Calculated properties

crystal	space group	system	method	largest persistent d-electron local moment in the paramagnet [Bohr magnetons]	largest instantaneous d-shell magnetic moment [Bohr magnetons]	mass enhancement factor
Nb6FeAs2(10-10) slab	P-62m, #189	6.1 Å film	PBEsol+DMFT	0.216	1.784	1.189